DFT results

Task: estimate the r²SCAN result for 1L-NbOCl2 in the NbOI2-type phase (at -2% biaxial strain, relaxed from a polar start) (remark: not checked against measurements).
Answer: lattice constant along the metal-oxygen chain axis 3.803 Å, lattice constant along the halogen-bridged axis 6.578 Å, thickness between its outer atomic planes 3.93 Å, metal dimerization (long minus short metal-metal distance across the halogen bridges) 0.781 Å, in-plane 2D polarization 62 pC/m and effective charge of a metal atom over its polar displacement 10.4 e